Computed values

Q: What does LDA on r2SCAN+rVV10 geometries give for a free-standing (001) film of 6 cation layers cut from monoclinic (P21/c) HfO2 (2×1 cell, bare, doped with 2 In for Hf and 1 O vacancy per 53 Å² cell, dopants in the outermost cation layer) (remark: the same calculation in r2SCAN+rVV10 missed its lab check)?
A: The In dopant segregation energy referenced to the mid-film position, negative for favorable segregation is -1.160 eV per In.